| Crystal | System | Theory | Remark | Result |
|---|---|---|---|---|
| bare Rh(111) | C atom (bonded to 3 H and C; one of 3 alike) of intact adsorbed tBuNH2, coverage 1.01 per nm² | r²SCAN ΔSCF on r²SCAN+rVV10 geometries | not checked against measurements | core-level C 1s binding-energy shift (relative to C bonded to 3 H and C in gaseous tBuNH2, after adding the adsorbate-free surface's work function) -0.65 eV; initial-state part of the C 1s shift (relative to C bonded to 3 H and C in gaseous tBuNH2, after adding the adsorbate-free surface's work function) 1.61 eV; final-state (screening) part of the C 1s shift (relative to C bonded to 3 H and C in gaseous tBuNH2, after adding the adsorbate-free surface's work function) -2.26 eV |
| fluorinated monoclinic HfO2(-111), with 18.3 F per nm² | C atom (bonded to O and 2 C; one of 2 alike) of intact adsorbed hexafluoroacetylacetone (enol), coverage 0.76 per nm² | r²SCAN ΔSCF on r²SCAN+rVV10 geometries | not checked against measurements; the surface is metastable, as it has a lower form; a bond of the surface opens | core-level C 1s binding-energy shift (relative to C bonded to O and 2 C in gaseous Hhfac, a mean over 2 such atoms) 0.02 eV; initial-state part of the C 1s shift (relative to C bonded to O and 2 C in gaseous Hhfac, a mean over 2 such atoms) 1.23 eV; final-state (screening) part of the C 1s shift (relative to C bonded to O and 2 C in gaseous Hhfac, a mean over 2 such atoms) -1.21 eV |
| (2×2) phase of fcc-site O on Ir(111) at 1/4 ML coverage | C atom (bonded to 2 H and 2 C) of intact adsorbed CpH, coverage 0.98 per nm² | r²SCAN ΔSCF on r²SCAN+rVV10 geometries | not checked against measurements; a bond of the surface opens | core-level C 1s binding-energy shift (relative to C bonded to 2 H and 2 C in gaseous CpH, after adding the adsorbate-free surface's work function) -1.11 eV; initial-state part of the C 1s shift (relative to C bonded to 2 H and 2 C in gaseous CpH, after adding the adsorbate-free surface's work function) 1.34 eV; final-state (screening) part of the C 1s shift (relative to C bonded to 2 H and 2 C in gaseous CpH, after adding the adsorbate-free surface's work function) -2.45 eV |
| hydroxylated bixbyite In2O3(111), with 3.4 bridging OH per nm² | C atom (in C3H9Si; bonded to 3 H and Si; one of 3 alike) of reacted SiMe3Cl (split into C3H9Si (on O) and Cl (on In)), coverage 0.56 per nm² | PBEsol ΔSCF on r²SCAN+rVV10 geometries | not checked against measurements; other products may be lower | core-level C 1s binding-energy shift (relative to C bonded to 3 H and Si in gaseous SiMe3Cl) -2.26 eV |
| bare monoclinic ZrO2(-111) | C atom (bonded to 3 H and C) of intact adsorbed BuSH, coverage 0.75 per nm² | PBEsol ΔSCF on r²SCAN+rVV10 geometries | not checked against measurements; at best metastable, as a reacted form is lower | core-level C 1s binding-energy shift (relative to C bonded to 3 H and C in gaseous BuSH) -0.97 eV |
| surface-hydroxylated (0001) α-Al2O3 (areal density of bridging OH = 15.3 nm⁻²) | C atom (in C10H14IrO4; bonded to 3 H and C; C-C 1.50 Å; one of 2 alike) of the adsorbed product of the step O-H* + Ir(acac)3 → O-Ir(acac)2* + Hacac, coverage 0.73 per nm² | r²SCAN ΔSCF on r²SCAN+rVV10 geometries | not checked against measurements; the product may have lower forms | core-level C 1s binding-energy shift (relative to C bonded to 3 H and C in gaseous Ir(acac)3) -0.90 eV; initial-state part of the C 1s shift (relative to C bonded to 3 H and C in gaseous Ir(acac)3) -0.11 eV; final-state (screening) part of the C 1s shift (relative to C bonded to 3 H and C in gaseous Ir(acac)3) -0.79 eV |
| bare Al(111) | C atom (bonded to 2 C and O, and to Al of the surface) of intact adsorbed hexafluoroacetylacetone (enol), coverage 0.91 per nm² | RPBE ΔSCF on r²SCAN+rVV10 geometries | not checked against measurements | core-level C 1s binding-energy shift (relative to C bonded to O and 2 C in gaseous Hhfac, 1.31, 1.36 and 1.52 Å from its heavy neighbours, after adding the adsorbate-free surface's work function) -3.97 eV |
| SiO2 on (1-100) 4H-SiC | C atom (bonded to 4 Si at 1.86 to 1.90 Å; 2.3 Å from the defect's centre; 3.7 Å into the 4H-SiC from the interface) at interstitial H (charge -1; 5.5 Å into the 4H-SiC from the interface) in a stack | r²SCAN ΔSCF on HSE06 geometries | atoms' shifts narrowly missed their lab check; one small model of the interface | core-level C 1s binding-energy shift (relative to the same atom without the defect) -0.74 eV |
| dried amorphous SiO2, with strained, exposed Si and 1.4 free OH per nm² | C atom (bonded to O and 2 C; one of 2 alike) of intact adsorbed acetylacetone (enol), coverage 0.69 per nm² | PBEsol ΔSCF on r²SCAN+rVV10 geometries | not checked against measurements; one small patch, and a learned potential made the glass; the surface is metastable, as it has a lower form; at best metastable, as a reacted form is lower; less sure, as electrons probably drifted into a level that the hole pulls down | core-level C 1s binding-energy shift (relative to C bonded to O and 2 C in gaseous Hacac, C-O 1.25 Å, C-C 1.43 to 1.50 Å) 0.86 eV |
| bare Cu(111) | C atom (in CH3Cd; bonded to 3 H and Cd) of reacted CdMe2 (split into CH3Cd (on Cu) and CH3 (on Cu)), coverage 1.14 per nm² | r²SCAN ΔSCF on r²SCAN+rVV10 geometries | not checked against measurements; other products may be lower; the hole is probably overscreened in this small cell; a charge-transfer final state, so the main line may lie higher | core-level C 1s binding-energy shift (relative to C bonded to 3 H and Cd in gaseous CdMe2, after adding the adsorbate-free surface's work function) -1.41 eV; final-state (screening) part of the C 1s shift (relative to C bonded to 3 H and Cd in gaseous CdMe2, after adding the adsorbate-free surface's work function) -2.05 eV |
| 4H-silicon carbide | complex formed by a C-on-Si antisite defect and a Cl substitutional on C (C_Si–Cl_C), 4H polytype, charge +3, on the Si site with 4 C at 1.88 to 1.89 Å and the C site with 4 Si at 1.88 to 1.90 Å, atom: C with 3 C at 1.52 to 1.53 Å, part of the defect | HSE06 ΔSCF on r²SCAN geometries | such values missed their lab check | core-level C 1s binding-energy shift (relative to the mean over C's sites in the perfect crystal) 4.72 eV |
| clean hexagonal La2O3(0001) | C atom (bonded to H, O and 2 C) of intact adsorbed iPrOH, coverage 0.83 per nm² | PBEsol ΔSCF on r²SCAN+rVV10 geometries | not checked against measurements; a little less sure, as it converged slowly | core-level C 1s binding-energy shift (relative to C bonded to H, O and 2 C in gaseous iPrOH) -1.22 eV |
| clean β-Ga2O3(010) surface | C atom (in C2H6Ga; bonded to 3 H and Ga; C-Ga 1.94 Å) of reacted GaMe3 (split into C2H6Ga (on O) and CH3 (on Ga)), coverage 0.73 per nm² | PBEsol ΔSCF on r²SCAN+rVV10 geometries | not checked against measurements; the surface is metastable, as it has a lower form; other products may be lower | core-level C 1s binding-energy shift (relative to C bonded to 3 H and Ga in gaseous GaMe3) -0.28 eV |
| AlN(10-10) with one OH on each surface Al atom and one H on each surface N atom | C atom (in C6H18N3Ti; bonded to 3 H and N; one of 6 alike) of the adsorbed product of the step O-H* + Ti(NMe2)4 → O-Ti(NMe2)3* + HNMe2, coverage 1.08 per nm² | HSE06 ΔSCF on r²SCAN+rVV10 geometries | not checked against measurements; the surface is metastable, as it has a lower form; the product may have lower forms | core-level C 1s binding-energy shift (relative to C bonded to 3 H and N in gaseous Ti(NMe2)4, a mean over 8 such atoms) -0.15 eV |
| bare, unpassivated (100) TiN | C atom (bonded to 3 H and N; one of 8 alike) of intact adsorbed Sn(NMe2)4, coverage 0.86 per nm² | r²SCAN ΔSCF on r²SCAN+rVV10 geometries | not checked against measurements; at best metastable, as a reacted form is lower; the hole is probably overscreened in this small cell | core-level C 1s binding-energy shift (relative to C bonded to 3 H and N in gaseous Sn(NMe2)4, after adding the adsorbate-free surface's work function) -1.52 eV; final-state (screening) part of the C 1s shift (relative to C bonded to 3 H and N in gaseous Sn(NMe2)4, after adding the adsorbate-free surface's work function) -2.18 eV |
| adsorbate-free W(110) | C atom (bonded to 2 H, C and Ru, and to W of the surface) of intact adsorbed RuCpEt(CO)2, coverage 0.88 per nm² | PBEsol ΔSCF on r²SCAN+rVV10 geometries | not checked against measurements | core-level C 1s binding-energy shift (relative to C bonded to 2 H, C and Ru in gaseous RuCpEt(CO)2, after adding the adsorbate-free surface's work function) -0.50 eV |
| InGaZnO4 (amorphous, bare surface) | C atom (in C5HF6O2; bonded to 3 F and C; one of 2 alike) of reacted hexafluoroacetylacetone (enol) (split into C5HF6O2 (on In and Zn) and H (on O)), coverage 0.86 per nm² | HSE06 ΔSCF on r²SCAN+rVV10 geometries | not checked against measurements; one small patch, and a learned potential made the glass; other products may be lower; less sure, as electrons probably drifted into a level that the hole pulls down | core-level C 1s binding-energy shift (relative to C bonded to 3 F and C in gaseous Hhfac, a mean over 2 such atoms) -0.70 eV |
| diamond (carbon) | complex formed by substitutional Ge and a C self-interstitial (Ge_C–C_i), charge -2, atom: C with 3 C at 1.32 to 1.38 Å, part of the defect | r²SCAN ΔSCF | such values missed their lab check; one k-point can split like atoms by about 0.3 eV | core-level C 1s binding-energy shift (relative to the perfect crystal) -7.33 eV; initial-state part of the C 1s shift (relative to the perfect crystal) -6.86 eV; final-state (screening) part of the C 1s shift (relative to the perfect crystal) -0.47 eV |
| adsorbate-free Co(0001) | C atom (bonded to H, 2 C and Pt) of intact adsorbed Pt(MeCp)Me3, coverage 1.19 per nm² | PBEsol ΔSCF on r²SCAN+rVV10 geometries | not checked against measurements; at best metastable, as a reacted form is lower | core-level C 1s binding-energy shift (relative to C bonded to H, 2 C and Pt in gaseous Pt(MeCp)Me3, 1.43, 1.43 and 2.33 Å from its heavy neighbours, after adding the adsorbate-free surface's work function) -0.17 eV |
| bare Si(100) slab with p(2×2) dimer buckling | C atom (bonded to 2 H, N and C; one of 4 alike) of intact adsorbed SiH2(NEt2)2, coverage 0.42 per nm² | PBEsol ΔSCF on r²SCAN+rVV10 geometries | not checked against measurements; partly dissociated, with a bond stretched by over 18%; at best metastable, as a reacted form is lower | core-level C 1s binding-energy shift (relative to C bonded to 2 H, N and C in gaseous SiH2(NEt2)2) -0.66 eV |
| bare TiSi2 (001) substrate (C54 phase) | C atom (bonded to F, and to 2 Si and 2 Ti of the surface) of intact adsorbed CF, coverage 0.64 per nm² | RPBE ΔSCF on r²SCAN+rVV10 geometries | not checked against measurements; the thin slab distorts; the surface is metastable, as it has a lower form; at best metastable, as a reacted form is lower | core-level C 1s binding-energy shift (relative to C bonded to 4 H in gaseous CH4, after adding the adsorbate-free surface's work function) -2.44 eV |
| bare, unpassivated (110) RuAl | C atom (bonded to H and 2 C, and to Ru of the surface; one of 4 alike) of intact adsorbed benzotriazole, coverage 1.00 per nm² | PBEsol ΔSCF on r²SCAN+rVV10 geometries | not checked against measurements | core-level C 1s binding-energy shift (relative to C bonded to H and 2 C in gaseous benzotriazole, a mean over 4 such atoms, after adding the adsorbate-free surface's work function) -1.36 eV |
| β-Si3N4(0001) slab terminated by 6.0 OH and 6.0 NH per square nanometer of surface | C atom (bonded to 3 H and Al; one of 2 alike) of intact adsorbed AlMe2(OiPr), coverage 0.67 per nm² | HSE06 ΔSCF on r²SCAN+rVV10 geometries | not checked against measurements; the surface is metastable, as it has a lower form | core-level C 1s binding-energy shift (relative to C bonded to 3 H and Al in gaseous AlMe2(OiPr)) -1.15 eV |
| hydroxylated (001) face of anatase-phase TiO2 bearing 4.7 terminal OH groups per square nanometer | C atom (in C6H18N3Zr; bonded to 3 H and N; one of 6 alike) of the adsorbed product of the step O-H* + Zr(NMe2)4 → O-Zr(NMe2)3* + HNMe2, coverage 0.78 per nm² | HSE06 ΔSCF on r²SCAN+rVV10 geometries | not checked against measurements; the real surface's full reconstruction is left out; the product may have lower forms | core-level C 1s binding-energy shift (relative to C bonded to 3 H and N in gaseous Zr(NMe2)4, a mean over 8 such atoms) -0.09 eV |